Computed values

Q: What does DFT (r2SCAN) give for a Ga atom (bonded to 4 O; to 5 O without the defect; 3.56 Å from the defect) at an O vacancy holding one H (charge +1; as H on metal; the missing O was bonded to 2 In and 1 Ga; nearest metals Ga at 1.7 Å, In at 2.1 Å, In at 2.8 Å, Ga at 3.1 Å and Ga at 3.2 Å) in amorphous In-Ga-O with In:Ga = 1:1 (remark: such values missed their lab check; a learned potential made the glass)?
A: The ⁷¹Ga C_Q is -17.9 MHz and the EFG tensor asymmetry is 0.42.

Q: What does HSE06 on r2SCAN geometries give for a Ga atom (bonded to 4 O at 1.83 to 1.92 Å) in a-InGaZnO4 (cooling rate 270 K/ps) (defect-free, quenched sample 1) (remark: such values missed their lab check; a learned potential made the glass)?
A: The ⁷¹Ga C_Q is 10.8 MHz.

Q: What does LAK on r2SCAN geometries give for a Ga atom (bonded to 4 O; 3.21 Å from the defect) at an O vacancy holding one H (charge -1; as H on metal; the missing O was bonded to 2 Ga and 2 Zn; nearest metals Ga at 1.1 Å, Ga at 1.7 Å, Zn at 2.5 Å, Ga at 3.2 Å and Zn at 3.4 Å) in amorphous Ga-Zn-O with Ga:Zn = 2:1 (remark: such values missed their lab check; a learned potential made the glass; metals trap two of the electrons, and in HSE06 such forms are almost never as stable as charge +1; includes a lasting rearrangement of the glass)?
A: The ⁷¹Ga C_Q is 14.5 MHz.

Q: What does DFT (r2SCAN) give for a Ga atom (bonded to 4 O; 3.23 Å from the defect) at interstitial H (charge +1; as a hydroxyl; nearest metals In at 2.5 Å, In at 2.7 Å, In at 2.7 Å, In at 2.9 Å and In at 3.0 Å) in amorphous In-Ga-O with In:Ga = 3:1 (remark: such values missed their lab check; a learned potential made the glass; includes a lasting rearrangement of the glass)?
A: The ⁷¹Ga C_Q is 19.0 MHz and the EFG tensor asymmetry is 0.57.

Q: What does HSE06 on r2SCAN geometries give for a Ga atom (bonded to 5 O; to 4 O without the defect; 3.86 Å from the defect) at interstitial H (charge -1; as a hydroxyl; nearest metals Ga at 2.4 Å, In at 2.6 Å, Zn at 2.7 Å, In at 2.7 Å and In at 2.9 Å) in amorphous In-Ga-Zn oxide (In:Ga:Zn = 3:1:2) (remark: such values missed their lab check; a learned potential made the glass; metals trap two of the electrons, and in HSE06 such forms are almost never as stable as charge +1; includes a lasting rearrangement of the glass)?
A: The ⁷¹Ga C_Q is 10.7 MHz.

Task: estimate the LAK on r2SCAN geometries result for a Ga atom (neighbours O at 1.85, 1.87 and 1.89 Å; H at 1.56 Å; nearest metal In at 2.83 Å; 1.56 Å from the defect) at an O vacancy holding one H (charge -1; as H on metal; the missing O was bonded to 1 Ga and 3 Zn; nearest metals Ga at 1.7 Å, Zn at 2.0 Å, Zn at 2.5 Å, Zn at 2.6 Å and Zn at 3.3 Å) in amorphous In-Ga-Zn oxide (In:Ga:Zn = 1:1:4) (remark: such values missed their lab check; a learned potential made the glass; it may ionize in a larger cell; metals trap two of the electrons, and in HSE06 such forms are almost never as stable as charge +1; includes a lasting rearrangement of the glass).
Answer: ⁷¹Ga C_Q -24.1 MHz and EFG tensor asymmetry 0.40

Q: What does DFT (r2SCAN) give for a Ga atom (bonded to 4 O; 3.36 Å from the defect) at an O vacancy (charge +2; the missing O was bonded to 3 In and 1 Ga; nearest metals Ga at 2.1 Å, In at 2.4 Å, In at 2.6 Å, Ga at 3.2 Å and In at 3.3 Å) in amorphous In-Ga-O with In:Ga = 2:1 (remark: such values missed their lab check; a learned potential made the glass)?
A: The ⁷¹Ga C_Q is 24.9 MHz and the EFG tensor asymmetry is 0.12.

Q: What does LAK on r2SCAN geometries give for a Ga atom (neighbours O at 1.88, 1.92, 1.97 and 1.98 Å; H at 1.78 Å; nearest metal Zn at 3.04 Å; 1.78 Å from the defect) at interstitial H (charge -1; as H on metal; nearest metals Ga at 1.8 Å, In at 2.0 Å, Zn at 2.5 Å, In at 3.1 Å and Ga at 3.2 Å) in amorphous mixed oxide of indium, gallium and zinc in the atomic proportions 2:1:1 (remark: such values missed their lab check; a learned potential made the glass; usually not the lowest form at this charge; the sign means little, as η is near 1)?
A: The ⁷¹Ga C_Q is 2.8 MHz and the EFG tensor asymmetry is 0.86.

Task: estimate the HSE06 on r2SCAN geometries result for a Ga atom (bonded to 4 O at 1.85 to 2.00 Å) in amorphous mixed oxide of indium, gallium and zinc in the atomic proportions 1:3:2 (defect-free, quenched sample 2) (remark: such values missed their lab check; a learned potential made the glass).
Answer: ⁷¹Ga C_Q 23.9 MHz

Q: What does HSE06 on r2SCAN geometries give for a Ga atom (bonded to 4 O; 3.48 Å from the defect) at interstitial H (charge -1; as H on metal; nearest metals Ga at 1.6 Å, In at 2.7 Å, Zn at 2.8 Å, In at 3.1 Å and Ga at 3.5 Å) in amorphous mixed oxide of indium, gallium and zinc in the atomic proportions 2:2:1 (remark: such values missed their lab check; a learned potential made the glass; usually not the lowest form at this charge; includes a lasting rearrangement of the glass)?
A: The ⁷¹Ga C_Q is 22.4 MHz.

Task: estimate the DFT (r2SCAN) result for a Ga atom (bonded to 4 O; 3.44 Å from the defect) at interstitial H (charge -1; as H on metal; nearest metals Zn at 1.6 Å, Zn at 1.7 Å, Zn at 2.9 Å, Ga at 3.0 Å and Zn at 3.2 Å) in amorphous Ga-Zn-O with Ga:Zn = 1:2 (remark: such values missed their lab check; a learned potential made the glass; usually not the lowest form at this charge).
Answer: ⁷¹Ga C_Q 15.8 MHz and EFG tensor asymmetry 0.78

Q: What does HSE06 on r2SCAN geometries give for a Ga atom (bonded to 5 O; 4.00 Å from the defect) at interstitial H (charge -1; as a hydroxyl; nearest metals Zn at 2.3 Å, Ga at 2.3 Å, Zn at 2.6 Å, Zn at 2.7 Å and In at 2.7 Å) in amorphous mixed oxide of indium, gallium and zinc in the atomic proportions 4:2:3 (remark: such values missed their lab check; a learned potential made the glass; metals trap two of the electrons, and in HSE06 such forms are almost never as stable as charge +1)?
A: The ⁷¹Ga C_Q is 15.9 MHz.

Q: What does DFT (r2SCAN) give for a Ga atom (bonded to 4 O; 3.94 Å from the defect) at an O vacancy holding one H (charge +1; as H on metal; the missing O was bonded to 1 In and 3 Ga; nearest metals Ga at 2.0 Å, In at 2.3 Å, Ga at 2.4 Å, Ga at 2.9 Å and In at 3.6 Å) in amorphous In-Ga oxide (In:Ga = 1:5) (remark: such values missed their lab check; a learned potential made the glass)?
A: The ⁷¹Ga C_Q is 24.4 MHz and the EFG tensor asymmetry is 0.28.

Q: What does r2SCAN with semicore states give for a Ga atom (bonded to 5 O at 1.90 to 2.07 Å) in non-crystalline Ga2O3 (defect-free, quenched sample 1) (remark: such values missed their lab check; a learned potential made the glass)?
A: The ⁷¹Ga C_Q is 6.9 MHz.

Task: estimate the HSE06 on r2SCAN geometries result for a Ga atom (bonded to 6 O; to 5 O without the defect; 3.72 Å from the defect) at an O vacancy holding one H (charge +1; as H on metal; the missing O was bonded to 1 In and 2 Ga; nearest metals Ga at 1.7 Å, In at 2.0 Å, Ga at 2.8 Å, Ga at 2.9 Å and Ga at 3.3 Å) in amorphous mixed oxide of indium, gallium and zinc in the atomic proportions 2:3:1 (remark: such values missed their lab check; a learned potential made the glass).
Answer: ⁷¹Ga C_Q -15.8 MHz

Q: What does LAK on r2SCAN geometries give for a Ga atom (with a share of the trapped electrons; neighbours O at 1.82, 1.87 and 1.99 Å; nearest metal Zn at 2.62 Å; 1.5 Å from the defect) at an O vacancy holding one H (charge -1; as H on metal; the missing O was bonded to 1 Ga and 3 Zn; nearest metals Ga at 1.5 Å, Zn at 1.7 Å, Zn at 1.8 Å, Zn at 2.0 Å and Ga at 3.3 Å) in amorphous Ga-Zn-O with Ga:Zn = 1:1 (remark: such values missed their lab check; a learned potential made the glass; metals trap two of the electrons, and in HSE06 such forms are almost never as stable as charge +1)?
A: The ⁷¹Ga C_Q is 26.3 MHz and the EFG tensor asymmetry is 0.34.

Q: What does LAK on r2SCAN geometries give for a Ga atom (bonded to 4 O; 3.48 Å from the defect) at interstitial H (charge -1; as H on metal; nearest metals Zn at 1.5 Å, Ga at 2.1 Å, In at 3.3 Å, Zn at 3.4 Å and Ga at 3.5 Å) in amorphous mixed oxide of indium, gallium and zinc in the atomic proportions 1:2:1 (remark: such values missed their lab check; a learned potential made the glass; usually not the lowest form at this charge; includes a lasting rearrangement of the glass)?
A: The ⁷¹Ga C_Q is 26.7 MHz.

Q: What does LAK on r2SCAN geometries give for a Ga atom (bonded to 4 O; 3.58 Å from the defect) at an O vacancy (charge 0; the missing O was bonded to 1 Ga and 2 Zn; nearest metals Ga at 1.6 Å, Zn at 1.7 Å, Zn at 1.8 Å, In at 3.0 Å and Ga at 3.4 Å) in amorphous In-Ga-Zn oxide (In:Ga:Zn = 5:1:3) (remark: such values missed their lab check; a learned potential made the glass)?
A: The ⁷¹Ga C_Q is 16.6 MHz.

Q: What does DFT (r2SCAN) give for a Ga atom (bonded to 5 O; 3.48 Å from the defect) at an O vacancy (charge +2; the missing O was bonded to 1 In and 2 Ga; nearest metals Ga at 1.7 Å, Ga at 1.9 Å, In at 2.2 Å, In at 3.2 Å and Ga at 3.5 Å) in amorphous In-Ga oxide (In:Ga = 1:2) (remark: such values missed their lab check; a learned potential made the glass; the sign means little, as η is near 1)?
A: The ⁷¹Ga C_Q is -8.0 MHz and the EFG tensor asymmetry is 0.93.

Task: estimate the DFT (r2SCAN) result for a Ga atom (bonded to 4 O at 1.82 to 1.91 Å) (the lower in coupling of 2 such) in amorphous mixed oxide of indium, gallium and zinc in the atomic proportions 1:1:2 (defect-free, quenched sample 1) (remark: such values missed their lab check; a learned potential made the glass).
Answer: ⁷¹Ga C_Q -15.7 MHz and EFG tensor asymmetry 0.74